Calculated properties

We ran r2SCAN meta-GGA on SrPd4CuIn2 [R-3m] and found that its reflectance (450 nm) is 48 %, its reflectance (550 nm) is 56 %, its reflectance (633 nm) is 64 % and its reflectance (650 nm) is 65 %. When LaPt3Sb [I4mm] is calculated with r2SCAN meta-GGA, the reflectance (450 nm) is 46 %, the reflectance (550 nm) is 50 %, the reflectance (633 nm) is 42 % and the reflectance (650 nm) is 40 %. When Sr2Pd3InSn4 [P-4m2] is calculated with r2SCAN meta-GGA, the reflectance (450 nm) is 45 %, the reflectance (550 nm) is 49 %, the reflectance (633 nm) is 55 % and the reflectance (650 nm) is 55 %. We ran r2SCAN meta-GGA on La3YRu8P8 [P4/mmm] and found that its reflectance (450 nm) is 46 %, its reflectance (550 nm) is 43 %, its reflectance (633 nm) is 42 % and its reflectance (650 nm) is 42 %. We ran r2SCAN meta-GGA on FeCoAl12 [Amm2] and found that its reflectance (450 nm) is 65 %, its reflectance (550 nm) is 65 %, its reflectance (633 nm) is 67 % and its reflectance (650 nm) is 67 %. We ran r2SCAN meta-GGA on Ba4YZn5 [P4/mmm] and found that its reflectance (450 nm) is 61 %, its reflectance (550 nm) is 51 %, its reflectance (633 nm) is 55 % and its reflectance (650 nm) is 55 %. When Mg3Ru2ZnSn3 [P-62m] is calculated with r2SCAN meta-GGA, the reflectance (450 nm) is 49 %, the reflectance (550 nm) is 48 %, the reflectance (633 nm) is 48 % and the reflectance (650 nm) is 49 %. We ran r2SCAN meta-GGA on Ca2Pt4CuSb3 [P-4m2] and found that its reflectance (450 nm) is 45 %, its reflectance (550 nm) is 45 %, its reflectance (633 nm) is 51 % and its reflectance (650 nm) is 51 %. When BaScGa2 [P4/mmm] is calculated with r2SCAN meta-GGA, the reflectance (450 nm) is 53 %, the reflectance (550 nm) is 55 %, the reflectance (633 nm) is 59 % and the reflectance (650 nm) is 58 %. We ran r2SCAN meta-GGA on NiPdPtSn [P4/nmm] and found that its reflectance (450 nm) is 51 %, its reflectance (550 nm) is 54 %, its reflectance (633 nm) is 58 % and its reflectance (650 nm) is 59 %. When Fe4Rh5Cu [P4/mmm] is calculated with r2SCAN meta-GGA, the reflectance (450 nm) is 60 %, the reflectance (550 nm) is 60 %, the reflectance (633 nm) is 60 % and the reflectance (650 nm) is 60 %. When C14 FeBe2 is calculated with r2SCAN meta-GGA, the reflectance (450 nm) is 54 %, the reflectance (550 nm) is 56 %, the reflectance (633 nm) is 57 % and the reflectance (650 nm) is 58 %. When Co8Al [I4/mmm] is calculated with r2SCAN meta-GGA, the reflectance (450 nm) is 58 %, the reflectance (550 nm) is 63 %, the reflectance (633 nm) is 66 % and the reflectance (650 nm) is 65 %. When MgRhP [P-62m] is calculated with r2SCAN meta-GGA, the reflectance (450 nm) is 36 %, the reflectance (550 nm) is 46 %, the reflectance (633 nm) is 55 % and the reflectance (650 nm) is 56 %. We ran r2SCAN meta-GGA on Mg2NiPd [Fm-3m] and found that its reflectance (450 nm) is 54 %, its reflectance (550 nm) is 63 %, its reflectance (633 nm) is 63 % and its reflectance (650 nm) is 63 %. We ran r2SCAN meta-GGA on Ca2RhPdP2 [Pmc21] and found that its reflectance (450 nm) is 45 %, its reflectance (550 nm) is 48 %, its reflectance (633 nm) is 47 % and its reflectance (650 nm) is 47 %. When ScHfIn2 [P4/mmm] is calculated with r2SCAN meta-GGA, the reflectance (450 nm) is 47 %, the reflectance (550 nm) is 46 %, the reflectance (633 nm) is 47 % and the reflectance (650 nm) is 47 %. When ZnGa8 [I4/mmm] is calculated with r2SCAN meta-GGA, the reflectance (450 nm) is 94 %, the reflectance (550 nm) is 93 %, the reflectance (633 nm) is 93 % and the reflectance (650 nm) is 93 %. We ran r2SCAN meta-GGA on ordered Hf0.5Zr0.5TaSi [I4mm] and found that its reflectance (450 nm) is 50 %, its reflectance (550 nm) is 53 %, its reflectance (633 nm) is 54 % and its reflectance (650 nm) is 54 %. We ran r2SCAN meta-GGA on Ag3In4 [P6/mmm] and found that its reflectance (450 nm) is 82 %, its reflectance (550 nm) is 82 %, its reflectance (633 nm) is 85 % and its reflectance (650 nm) is 85 %. We ran r2SCAN meta-GGA on Sr3Zn2Ga3 [Cmcm] and found that its reflectance (450 nm) is 49 %, its reflectance (550 nm) is 54 %, its reflectance (633 nm) is 57 % and its reflectance (650 nm) is 57 %. We ran r2SCAN meta-GGA on YMg11Ag [C2/m] and found that its reflectance (450 nm) is 78 %, its reflectance (550 nm) is 76 %, its reflectance (633 nm) is 74 % and its reflectance (650 nm) is 73 %. When Ca5YPt6 [Cmmm] is calculated with r2SCAN meta-GGA, the reflectance (450 nm) is 57 %, the reflectance (550 nm) is 70 %, the reflectance (633 nm) is 76 % and the reflectance (650 nm) is 77 %. When rock-salt LaAs [Fm-3m] is calculated with r²SCAN+rVV10, the reflectance (450 nm) is 32 %, the reflectance (550 nm) is 31 %, the reflectance (633 nm) is 34 % and the reflectance (650 nm) is 35 %.